Simulation summary

Task: estimate the optB88-vdW result for HfTi2In [P4/mmm].
Answer: density of states within about 0.4 eV of the Fermi level 1.222 states/eV per atom

Q: What does AM05 give for a neutral Y interstitial in YCuIn5 [P4/mmm] (28-atom cell)?
A: The density of states within about 0.4 eV of the Fermi level is 0.400 states/eV per atom.

Task: estimate the r²SCAN result for a neutral Se vacancy (site 2 of 3) in Hf2Se3Te [C2/m] (24-atom cell).
Answer: density of states within about 0.4 eV of the Fermi level 0.298 states/eV per atom

Q: What does optB88-vdW give for a Sb-for-Ge substitution (Sb_Ge) (site 3 of 3) in AgPt₃La₂Ge₄ [C222] (1 in 12)?
A: The density of states within about 0.4 eV of the Fermi level is 0.425 states/eV per atom.

Q: What does mTASK give for BiY₂O₂ [I4/mmm]?
A: The density of states within about 0.4 eV of the Fermi level is 0.109 states/eV per atom.

Task: estimate the r²SCAN result for V2TiGa2 [P4/mbm].
Answer: density of states within about 0.4 eV of the Fermi level 0.802 states/eV per atom

Q: What does r²SCAN give for a neutral P vacancy (V_P) (next to 4 Co and 2 Ni) in NiCo₃P₄ [Pm] (32-atom cell)?
A: The density of states within about 0.4 eV of the Fermi level is 0.453 states/eV per atom.

Task: estimate the optB86b-vdW result for a neutral Ni vacancy (V_Ni) in Ni₆BSn₂ [Fm3̄m] (36-atom cell).
Answer: density of states within about 0.4 eV of the Fermi level 0.577 states/eV per atom

Q: What does r2SCAN+SOC give for a neutral Nb vacancy (site 2 of 3) in Nb7Rh [R-3m] (32-atom cell)?
A: The density of states within about 0.4 eV of the Fermi level is 0.881 states/eV per atom.

Q: What does HSE06 give for a Hf-for-Mo substitution (Hf_Mo) (site 3 of 4) in Pt₃Mo₇W₂ [Pm] (1 in 14)?
A: The density of states within about 0.4 eV of the Fermi level is 0.646 states/eV per atom.

Q: What does r2SCAN+D3(BJ)-ATM give for a neutral Nb-on-Pt antisite (next to 12 Pt) in NbPt7 [C2/m] (32-atom cell)?
A: The density of states within about 0.4 eV of the Fermi level is 0.659 states/eV per atom.

Task: estimate the PBEsol result for a W-for-Ta substitution (W_Ta) in CrMo₂TaN₂ [P4mm] (1 in 4).
Answer: density of states within about 0.4 eV of the Fermi level 0.520 states/eV per atom, spin polarisation near the Fermi level 24.04 %, net spin moment of the cell 6.529 μB and largest spin moment on one atom 1.742 μB

Task: estimate the rVV10 result for a neutral Se-on-S antisite defect (Se_S) (next to 3 Sn) in Sn₂TaS₂Se₄ [P3m1] (36-atom cell).
Answer: density of states within about 0.4 eV of the Fermi level 0.308 states/eV per atom

Q: What does PBEsol give for a Mn-for-Sb substitution (Mn_Sb) in famatinite-type Cu₃SbSe₄ (1 in 4)?
A: The density of states within about 0.4 eV of the Fermi level is 0.445 states/eV per atom, the spin polarisation near the Fermi level is 7.60 %, the net spin moment of the cell is 2.894 μB and the largest spin moment on one atom is 3.311 μB.

Q: What does PBEsol give for a neutral Mn-on-Ga antisite defect (Mn_Ga) in GaNiRuMn [F4̄3m] (32-atom cell)?
A: The density of states within about 0.4 eV of the Fermi level is 0.728 states/eV per atom, the spin polarisation near the Fermi level is 51.85 %, the net spin moment of the cell is 35.67 μB and the largest spin moment on one atom is 3.230 μB.

Q: What does LDA give for ScPt5As [P4/mmm] (remark: doubtful: the average over energy may be far from the value at the Fermi level itself, and can even change the other way)?
A: The density of states within about 0.4 eV of the Fermi level is 0.264 states/eV per atom.

Task: estimate the HSE06 result for a neutral Nb vacancy (V_Nb) in W₅Nb₃ [Im3̄m] (32-atom cell).
Answer: density of states within about 0.4 eV of the Fermi level 0.511 states/eV per atom

Task: estimate the HSE06+D3(BJ) result for a Sb-for-S substitution (Sb_S) (site 2 of 4) in ordered TaW₀.₅Mo₀.₅S₄ [P6̄m2] (3.12% Sb).
Answer: density of states within about 0.4 eV of the Fermi level 0.319 states/eV per atom

Task: estimate the r²SCAN result for a neutral Ge vacancy in Pd2Ni3GeSi3 [Amm2] (36-atom cell).
Answer: density of states within about 0.4 eV of the Fermi level 0.359 states/eV per atom

Q: What does r²SCAN give for a neutral H interstitial in Mg3Zn8Sn [P3m1] (36-atom cell)?
A: The density of states within about 0.4 eV of the Fermi level is 0.262 states/eV per atom.

Task: estimate the r²SCAN result for an Al-for-Si substitution (Al_Si) in CuAg₂SiS₄ [I4̄] (1 in 4).
Answer: density of states within about 0.4 eV of the Fermi level 0.592 states/eV per atom

Task: estimate the r²SCAN result for a Zn-for-In substitution (Zn_In) (site 1 of 2) in Al₄In₂N₃P₃ [P1] (1 in 4).
Answer: density of states within about 0.4 eV of the Fermi level 0.109 states/eV per atom

Task: estimate the rev-vdW-DF2 result for IrGe4 [P3121].
Answer: density of states within about 0.4 eV of the Fermi level 0.240 states/eV per atom

Task: estimate the PBEsol result for a neutral Ti-on-Hf antisite defect (Ti_Hf) in ordered Hf₀.₂₅Ti₀.₇₅N [I4/mmm] (32-atom cell).
Answer: density of states within about 0.4 eV of the Fermi level 0.421 states/eV per atom

Task: estimate the LDA result for Zn substituting for Fe in Co2FeSi [Fm-3m] (1 in 8).
Answer: density of states within about 0.4 eV of the Fermi level 1.136 states/eV per atom, spin polarisation near the Fermi level -60.81 %, net spin moment of the cell 35.04 μB and largest spin moment on one atom 2.574 μB

Q: What does HSE06 give for Si substituting for In in rock-salt InAs [Fm-3m] (12.5% Si)?
A: The density of states within about 0.4 eV of the Fermi level is 0.390 states/eV per atom.

Task: estimate the r²SCAN result for V₃Se₄ [P6₃/m].
Answer: density of states within about 0.4 eV of the Fermi level 0.565 states/eV per atom

Q: What does PBEsol+SOC give for Ba2UCoS6 [Fm-3m]?
A: The density of states within about 0.4 eV of the Fermi level is 0.670 states/eV per atom, the largest spin moment on one atom is 0.604 μB and the largest orbital moment on one atom, in size is 0.658 μB.

Q: What does HSE12s give for an Ag-for-Pt substitution (Ag_Pt) in Cu₃Pt [Pm3̄m] (1 in 8)?
A: The density of states within about 0.4 eV of the Fermi level is 0.201 states/eV per atom.

Task: estimate the r2SCAN+rVV10 result for the neutral W self-interstitial (Wᵢ) in W₄C₃ [R3̄m] (28-atom cell).
Answer: density of states within about 0.4 eV of the Fermi level 0.426 states/eV per atom

Task: estimate the LDA result for a neutral interstitial H atom (Hᵢ) in TiTa₃C₃Si [Cm] (24-atom cell).
Answer: density of states within about 0.4 eV of the Fermi level 0.330 states/eV per atom

Task: estimate the PBEsol result for ordered LaIr₂Si₁.₇₅Ge₀.₂₅ [I4̄2m].
Answer: density of states within about 0.4 eV of the Fermi level 0.539 states/eV per atom and energy of mixing from LaIr2Ge2 and LaIr2Si2 in the P4/nmm structure -2.190 meV/atom